Computed values

Compound	Space group	System	Theory	Remark	Result	observed
monoclinic W3MoGeSi7	Pm, #6	(010) biaxial strain, ε = -1%	vdW-DF-cx	-	density of states within about 0.4 eV of the Fermi level 0.127 states/eV per atom	-
Na3AlP2	C2/c	-3% biaxial strain in the (001) plane	HSE06@PBE	-	computed smallest direct gap 2.624 eV	-
spinel ZnCr2O4	-	(001) biaxial strain, ε = -2.4%	MACE-MPA-0 (machine-learned potential)	not the ground state	energy relative to the unstrained cell 8.326 meV/atom; mean in-plane stress, positive in tension -5.162 GPa	-
hexagonal SnZnS2	P-6m2, #187	-	GLLB-SC	-	mean electron mass 0.83 electron masses	-
SbAsN2	-	sheet, +2.25% in-plane biaxial strain	GGA-PBE	-	energy relative to the unstrained cell 7.554 meV/atom; mean in-plane stress, positive in tension 1.645 N/m	-
rhombohedral V2O3	R-3m, #166	(0001) biaxial strain, ε = -1.6%	GGA-PBEsol	-	density of states within about 0.2 eV of the Fermi level 0.439 states/eV per atom; energy relative to the unstrained cell 8.001 meV/atom; mean in-plane stress, positive in tension -4.213 GPa	-
PbO	-	sheet, +1.5% biaxial strain in its plane	HSE06@PBE	-	ionization potential 5.41 eV	-
trigonal Ge3C	P3m1, #156	strained +1.5% in shear between [1-100] and [0001]	GGA-PBEsol	-	density of states within about 0.2 eV of the Fermi level 0.195 states/eV per atom; energy relative to the unstrained cell 0.614 meV/atom; shear stress 0.771 GPa	-
trigonal Hg3S2Te	P3m1, #156	-	r2SCAN meta-GGA	-	elastic constant C44 9.60 GPa; Poisson's ratio (Hill average) 0.385; longitudinal speed of sound in a polycrystal 2.959 km/s; transverse speed of sound in a polycrystal 1.280 km/s; elastic Debye temperature 139.7 K	-
monoclinic MgZnO2	Cm, #8	Cm ordered phase, 56% dissimilar pairs	SevenNet-0 (machine-learned potential)	-	volume 12.3 Å³ per atom	-
TlAlSb2	P-4m2	-	DFT-LDA	doubtful	elastic constant C44 27.51 GPa; Poisson's ratio (Hill average) 0.323; longitudinal speed of sound in a polycrystal 3.429 km/s; transverse speed of sound in a polycrystal 1.755 km/s; elastic Debye temperature 183.9 K	-
monoclinic In3AlN4	Pc, #7	(001) biaxial strain, ε = +1%	r2SCAN meta-GGA	-	volume 14.3 Å³ per atom	-
zinc-blende GaSb	F-43m	-	DFT-LDA	-	volume 28.1 Å³ per atom	-
In4Se3S	-	sheet, +0.8% biaxial strain in its plane	r2SCAN meta-GGA	-	mean distance to the nearest neighbour 2.614 Å; height between the outermost atoms 5.339 Å; shortest distance from S to its first shell of neighbours 2.548 Å; longest distance from S to its first shell of neighbours 2.559 Å	-
rock-salt NiO	-	-	rSCAN	doubtful	density of states within about 0.2 eV of the Fermi level 0.831 states/eV per atom; mean Fermi velocity 4.484 10⁵ m/s	-
trigonal YInAl2O6	P-3m1, #164	at the lattice parameters of ScInAl2O6	GW (G₀W₀@PBE)	-	computed band gap 5.02 eV	-
orthorhombic LaAlO3	Imma, #74	(001) biaxial strain, ε = +3.6%	r2SCAN meta-GGA	-	mean electron mass 0.68 electron masses	-
W2MoS3Se3	-	sheet, +1.2% uniaxial strain in its plane, at right angles to a shortest lattice vector	GLLB-SC	-	computed smallest direct gap 2.286 eV	-
GeSiC2	R3m	+0.5% biaxial strain in the (11-20) plane	GGA-PBEsol	-	volume 11.2 Å³ per atom	-
rhombohedral La2ScAlO6	R-3, #148	-	SevenNet-l3i5 (machine-learned potential)	-	volume 12.3 Å³ per atom	-
hexagonal NbSnSe2Te2	P-6m2, #187	at a pressure of 3 GPa	PBE+D3(BJ)	-	density of states within about 0.2 eV of the Fermi level 0.508 states/eV per atom	-
orthorhombic RuCoPtSi6	Fmm2, #42	-	MACE-MPA-0 (machine-learned potential)	-	volume 14.7 Å³ per atom	-
monoclinic Mg2FeZn2O5	C2/m, #12	-	PBE+U	-	volume 10.1 Å³ per atom	-
MoSe2	-	sheet	vdW-DF2	-	computed smallest direct gap 1.158 eV	-
tetragonal LaGeAs	I-4m2, #119	-	MACE-MPA-0 (machine-learned potential)	without LO-TO splitting	top optical phonon 162 cm⁻¹	-
orthorhombic Sc2SnO5	Pnma, #62	-	GGA-PBE	-	mean electron mass 0.61 electron masses	-
hexagonal Pr2O3	-	[1-100] axis strained by -4.5%, remaining dimensions unchanged	GGA-PBE	-	computed band gap 0.00 eV	unstrained Pr2O3 (hexagonal, P-3m1): band gap 3.8 eV
monoclinic ZnAl6SiN8	Pm, #6	-	PET-OMat-S (machine-learned potential)	-	volume 10.6 Å³ per atom	-
orthorhombic MoCo2B3	Pmc21, #26	-	GGA-PBE	-	largest spin moment on one atom 0.620 μB	-
monoclinic In4PAs3	Pc, #7	-	GFN1-xTB (tight binding)	-	volume 27.7 Å³ per atom	-
trigonal Ga2CS	P3m1, #156	(0001) biaxial strain, ε = +2%	PET-OMAD-S (machine-learned potential)	-	energy relative to the unstrained cell 9.711 meV/atom; mean in-plane stress, positive in tension 4.729 GPa	-
tetragonal Ga2NP	P-4m2, #115	-	MACE-MPA-0 (machine-learned potential)	-	lowest optical phonon at the zone centre (negative if imaginary) 108.4 cm⁻¹	-